MgAl2Te4 [P-42m, tetragonal]; r2SCAN+rVV10; electron mass (in the ab plane): 0.42 m_e; electron mass (along c): 0.33 m_e
Bi2Cu2O2TeS [P4mm]; r2SCAN meta-GGA; electron mass (in the ab plane): 0.26 m_e; electron mass (along c): 11 m_e
KLuFeO3 [Cmcm]; r2SCAN+U; electron mass (along a): 0.56 m_e; electron mass (along b): 0.60 m_e; electron mass (along c): 0.80 m_e
magnesium hexafluoroantimonate (MgSb2F12) [C2, monoclinic]; r2SCAN+rVV10; electron mass (at 21° from [101]): 0.76 m_e; electron mass (across that direction): 0.78 m_e
Li3CrU2S6 [P-1]; r2SCAN meta-GGA; electron mass (at 10° from [011]): 3.0 m_e; electron mass (at 13° from [11−1]): 5.6 m_e; electron mass (at 22° from [1−11]): 12 m_e
LaBiV2O8 [I-4m2, tetragonal]; r2SCAN meta-GGA; electron mass (in the ab plane): 2.8 m_e; electron mass (along c): 1.1 m_e
Na2Y2ZrSe6 [C2/m, monoclinic]; r2SCAN+rVV10; electron mass (along b): 0.55 m_e; electron mass (at 3° from a): 0.58 m_e; electron mass (at 3° from the normal to the ab plane): 1.0 m_e
K2BaCd2O4 [C2/m, monoclinic]; r2SCAN meta-GGA; electron mass (at 21° from [101]): 0.32 m_e; electron mass (along [10−1]): 0.68 m_e; electron mass (along b): 0.71 m_e
Pr2Cu2O2TeSe [P4mm, tetragonal]; r2SCAN meta-GGA; electron mass (in the ab plane): 0.36 m_e; electron mass (along c): 0.62 m_e
CsInAl2Cl8 [R-3, rhombohedral]; r2SCAN+rVV10; electron mass (in the ab plane): 0.67 m_e; electron mass (along c): 0.95 m_e
Na3UO4 [P2/c, monoclinic]; r2SCAN+U; electron mass (along c): 4.6 m_e
BaBe(PO4)F [Cc]; r2SCAN meta-GGA; electron mass (along b): 0.46 m_e; electron mass (at 5° from the normal to the ab plane): 0.51 m_e; electron mass (at 5° from a): 0.54 m_e
C10H11BrN3O3Re [P-1, triclinic]; r2SCAN+rVV10; electron mass (at 20° from the normal to the bc plane): 2.7 m_e; electron mass (at 4° from b): 6.2 m_e
Na2BaThTe4 [P2/m, monoclinic]; r2SCAN+rVV10; electron mass (along b): 0.45 m_e; electron mass (along [101]): 0.57 m_e; electron mass (at 3° from [10−1]): 3.1 m_e
Cs2Se2S [Cmc21, orthorhombic]; r2SCAN+rVV10; electron mass (along a): 0.30 m_e; electron mass (along c): 0.74 m_e; electron mass (along b): 3.2 m_e
MgV4O10 [Amm2, orthorhombic]; r2SCAN+U; electron mass (along b): 1.9 m_e
Gd3NbO7 [Pc, monoclinic]; r2SCAN meta-GGA; electron mass (at 2° from c): 1.8 m_e; electron mass (at 2° from the normal to the bc plane): 35 m_e; electron mass (along b): 39 m_e
Rb4LaAc3S8 [R-3m, rhombohedral]; r2SCAN+rVV10; electron mass (in the ab plane): 0.68 m_e; electron mass (along c): 0.72 m_e
Na2PuBr5 [Cmcm, orthorhombic]; r2SCAN+rVV10; electron mass (along a): 4.9 m_e; electron mass (along c): 11 m_e
ZnSbF5 [P21/c, monoclinic]; r2SCAN meta-GGA; electron mass (along b): 0.79 m_e; electron mass (along c): 0.80 m_e; electron mass (normal to the bc plane): 0.95 m_e
C12H13N5O2 [P-1, triclinic]; r2SCAN+rVV10; electron mass (at 24° from [1−1−1]): 2.6 m_e; electron mass (at 18° from [11−1]): 6.1 m_e; electron mass (at 23° from [101]): 38 m_e
LiMnBr3 [P21/m, monoclinic]; r2SCAN+U+rVV10; electron mass (along b): 0.96 m_e; electron mass (at 3° from c): 9.5 m_e; electron mass (at 3° from the normal to the bc plane): 15 m_e
C22H12Cl2 [P21/c, monoclinic]; r2SCAN+rVV10; electron mass (along b): 0.84 m_e; electron mass (at 17° from the normal to the bc plane): 18 m_e
Sr5Au2O8 [I4/mmm, tetragonal]; r2SCAN meta-GGA; electron mass (in the ab plane): 0.44 m_e; electron mass (along c): 2.3 m_e
Y3ScS6 [Pnnm]; r2SCAN meta-GGA; electron mass (along c): 0.33 m_e; electron mass (along b): 0.61 m_e; electron mass (along a): 0.62 m_e
PuP2S6 [P42/m, tetragonal]; r2SCAN+rVV10; electron mass (in the ab plane): 14 m_e
KTa(PO4)2 [P-3, trigonal]; r2SCAN meta-GGA; electron mass (in the ab plane): 1.9 m_e
BaMnV2O8 [P-3, trigonal]; r2SCAN+U; electron mass (in the ab plane): 9.2 m_e
C8H18Cu2I2N2 [P21/c]; r2SCAN+rVV10; electron mass (at 6° from a): 0.93 m_e; electron mass (along b): 0.96 m_e; electron mass (at 6° from the normal to the ab plane): 3.6 m_e
C22H26O6S [Amm2, orthorhombic]; r2SCAN+rVV10; electron mass (along b): 4.9 m_e; electron mass (along c): 9.1 m_e
SrAu2S2 [I41/amd, tetragonal]; r2SCAN+rVV10; electron mass (in the ab plane): 0.64 m_e; electron mass (along c): 0.28 m_e
Li2Ag2TiS4 [I-42m, tetragonal]; r2SCAN meta-GGA; electron mass (in the ab plane): 1.6 m_e; electron mass (along c): 12 m_e